Within MACE-MPA-0 (machine-learned potential), a neutral O vacancy (V_O) (site 1 of 2) in Cu3La4S4O4 (space group Fmm2) (vs. pure elements, 30 atoms/cell) is found to have a formation energy E_f of 3.42 eV.

Within PBEsol, a neutral Au vacancy (V_Au) (next to 6 Au, 4 Ni and 4 Zn) in Zn3Au4Ni (space group P4/mmm) (supercell of 32 atoms) is found to have a DOS within ~0.4 eV of EF of 0.464 states/eV per atom.

Within r2SCAN, an As-for-Ta substitution (As_Ta) in perovskite potassium tantalate (with 25% arsenic) is found to have an optical absorption threshold at 10 per micron of 3.862 eV, a R(589 nm) of 15.49 %, a refractive index at 589 nm of 2.298, an Im(ñ) at 589 nm of 0.000 and a refractive index at 193 nm of 1.171.

Within HSE06, a neutral W-on-Te antisite (W_Te) in Mo2WS5Te (space group P3m1) (supercell of 36 atoms) is found to have a total spin moment per cell of 2 μB and a maximum spin magnetic moment on a single atom of 1.099 μB.

A neutral In-on-Co antisite (In_Co) in TiCoInS3 (space group P2_1/m) (supercell of 36 atoms) was studied in PBEsol, where its DOS within ~0.4 eV of EF equals 0.474 states/eV per atom, its spin polarisation of the electronic states near the Fermi level equals -15.18 %, its total spin moment per cell equals 4.369 μB and its maximum spin magnetic moment on a single atom equals 0.802 μB.

Pb substituting for Ga (next to 2 Ga, 3 Hf and 4 Zr) in HfZrGa2 (space group Cc) (1 in 16) was studied in r2SCAN, where its substitutional energy equals 1.43 eV.

A neutral As vacancy (V_As) in AuK2AsS4 (space group P2_1/m) (vs. pure elements, 32 atoms/cell) was studied in r2SCAN+D4, where its formation energy E_f equals 2.24 eV.

The (001) surface of Ag3Al (space group C2/c) (11.7 Å film) was studied in HSE06, where its calculated band gap equals 0.00 eV.

AuNiPd2(110) surface (space group P4/mmm) (7.9 Å thick) was studied in r2SCAN+rVV10, where its total magnetic moment per atom equals 0.41 μB per atom.

Within HSE12, Cd3S2Se(010) surface (space group Fdd2) (12.5 Å thick) is found to have a calculated band gap of 2.62 eV.

A neutral Se vacancy in Pb4S2SeTe (space group P-1) (32-atom cell, from the pure elements) was studied in LAK (remark: doubtful: it includes the strain energy of another functional's geometry), where its formation energy E_f equals 2.27 eV.

Within PET-OMAD-S (machine-learned potential), TiMoSi4 (space group C2/m) is found to have a ΔHf of -0.48 eV/atom.